{"compound": "H-covered Si(001)-2×1, strained by +3.0% in its plane", "system": "reaction SiH4(g) + H* → SiH3* + H2(g) (exchange with a surface group; the molecule's Si atom gives one of its own H atoms to the leaving group, and takes the surface's) at a surface Si atom, 2.51 nm² cell", "method": "ωB97M-V//r²SCAN+rVV10 with a CCSD(T) cluster correction", "remark": "not checked against measurements", "activation barrier (from the adsorbed state) [eV]": 2.52, "transition-state energy (relative to the separated reactants) [eV]": 2.24, "reverse barrier (from the adsorbed products) [eV]": 2.39, "overall barrier (largest rise from any state to a later one, desorption included) [eV]": 2.52}
{"compound": "bare W(110)", "system": "reaction ZrCp(NMe2)3 → C11H22N3Zr* + H* (by C-H scission; ZrCp(NMe2)3 = (cyclopentadienyl)tris(dimethylamido)zirconium), 1.13 nm² cell", "method": "r²SCAN+rVV10", "remark": "this method missed its lab check on barriers; crowded by its periodic images; the adsorbed molecule has a nearly broken bond", "activation barrier (from the adsorbed state) [eV]": 0.79}
{"compound": "otherwise H-saturated 4H-SiC(0001)", "system": "reaction PH2* → PH* + H* (decomposition of an adsorbed fragment; the group's H moves to a surface Si atom that is two bonds from its site) at two neighbouring top atoms (Si-PH2 and bare Si), 0.98 nm² surface cell", "method": "rev-vdW-DF2//r²SCAN+rVV10", "remark": "r2SCAN+rVV10 missed its lab check on barriers", "activation barrier [eV]": 0.32, "reverse barrier [eV]": 0.60}
{"compound": "a-Ta2O5 slab with 4.7 surface OH per nm²", "system": "reaction O-H* + HfI4 → O-HfI3* + HI, 1.27 nm² supercell", "method": "HSE06-D3(BJ)//r²SCAN+rVV10", "remark": "r2SCAN+rVV10 missed its lab check on barriers; includes a surface proton's move; one patch of a glass that a learned potential made; the slab has a lower form", "activation barrier (from the adsorbed state) [eV]": 0.81}
{"compound": "amorphous SiO2 with 4.1 OH per nm², carrying the product of O-H* + Ru(dmpd)2 → O-Ru(dmpd)* + Hdmpd", "system": "reaction Ru(dmpd)* + H2 → RuH(dmpd)* + H* (with that H on an atom that held the fragment), 1.45 nm² cell", "method": "rev-vdW-DF2//r²SCAN+rVV10", "remark": "not checked against measurements; one patch of a glass that a learned potential made; the precursor's own reaction is doubtful; the slab has a lower form", "activation barrier (from the adsorbed state) [eV]": 0.84, "transition-state energy (relative to the separated reactants) [eV]": 0.33, "reaction energy (from the separated reactants to the adsorbed products) [eV]": 0.08}
{"compound": "a-MoO3 surface (4.1 OH nm⁻²) representing the native oxide of molybdenum", "system": "reaction O-H* + Ru(EtCp)(NC4H4) → O-Ru(NC4H4)* + EtCpH (Ru(EtCp)(NC4H4) = (ethylcyclopentadienyl)(pyrrolyl)ruthenium), 1.46 nm² supercell", "method": "HSE06-D3(BJ)//r²SCAN+rVV10", "remark": "r2SCAN+rVV10 missed its lab check on barriers; one patch of a glass that a learned potential made", "activation barrier (from the adsorbed state) [eV]": 1.42, "transition-state energy (relative to the separated reactants) [eV]": 0.07}
{"compound": "amorphous InGaZnO4 with an areal OH density of 6.9 groups/nm²", "system": "reaction O-Sn(iPr)(NMe2)2* + H2O → O-Sn(iPr)(NMe2)(OH)* + HNMe2 (co-reactant's ligand exchange; following O-H* + Sn(iPr)(NMe2)3 → O-Sn(iPr)(NMe2)2* + HNMe2; the grafted Sn is bonded to two O of the surface), 1.16 nm² surface cell", "method": "RPBE//r²SCAN+rVV10", "remark": "r2SCAN+rVV10 missed its lab check on barriers; one patch of a glass that a learned potential made", "activation barrier (from the adsorbed state) [eV]": 0.71, "transition-state energy (relative to the separated reactants) [eV]": 0.30, "reverse barrier (from the adsorbed products) [eV]": 0.60}
{"compound": "Cl-terminated Si(001)-(2×1)", "system": "reaction AsH3(g) + Cl* → AsH2* + HCl(g) (exchange with a surface group; the two bonds swap partners) at a surface Ge atom next to Si, 2.36 nm² supercell", "method": "HSE06-D3(BJ)//r²SCAN+rVV10 with a ωB97M-V cluster correction", "remark": "not checked against measurements", "activation barrier (from the adsorbed state) [eV]": 0.95, "transition-state energy (relative to the separated reactants) [eV]": 0.77, "reverse barrier (from the adsorbed products) [eV]": 0.68}
{"compound": "amorphous HfO2 with 6.7 OH per nm²", "system": "reaction O-H* + InMe3 → O-InMe2* + CH4 (InMe3 = trimethylindium), 1.19 nm² cell", "method": "ωB97M-V//r²SCAN+rVV10", "remark": "r2SCAN+rVV10 missed its lab check on barriers; one patch of a glass that a learned potential made", "activation barrier (from the adsorbed state) [eV]": 0.67, "transition-state energy (relative to the separated reactants) [eV]": -0.59}
{"compound": "clean platinum (111) surface", "system": "reaction MoCp2H2 → MoH2(C5H5)* + C5H5* (MoCp2H2 = bis(cyclopentadienyl)dihydridomolybdenum), 1.07 nm² supercell", "method": "rev-vdW-DF2//r²SCAN+rVV10", "remark": "r2SCAN+rVV10 missed its lab check on barriers; a higher saddle may lie on the way; its electronic state is in doubt; the adsorbed molecule has a nearly broken bond; the path was followed in a higher electronic state", "activation barrier (from the adsorbed state) [eV]": 0.38}
{"compound": "Ge(111) with a monolayer of H (one on each outermost Ge atom)", "system": "etch step (*Ge)SiI3 + HF(g) + H2O(g) → *GeH + H2O(g) + SiI3F(g) (HF breaking the last Si-Ge back bond, with H2O as the proton's relay), 1.25 nm² surface cell", "method": "r²SCAN+rVV10", "remark": "this method missed its lab check on barriers; a higher saddle may lie on the way; the saddle covers only part of the step", "activation barrier (from the adsorbed state) [eV]": 1.68, "transition-state energy (relative to the separated reactants) [eV]": 0.83, "reverse barrier (from the adsorbed products) [eV]": 2.03}
{"compound": "bare TiN(100) surface", "system": "reaction Ru(tmm)(CO)3 → Ru(tmm)(CO)2* + CO* (Ru(tmm)(CO)3 = tricarbonyl(trimethylenemethane)ruthenium) at a full inhibitor layer of butanal (bound by butanal → C4H7O* + ½ H2; 5.6 per nm²), 1.78 nm² supercell", "method": "optB88-vdW//r²SCAN+rVV10", "remark": "not checked against measurements; a higher saddle may lie on the way; from a constrained structure, not a true saddle; its electronic state is in doubt; the inhibitors move aside, over an unknown barrier", "activation barrier (from the adsorbed state) [eV]": 2.45}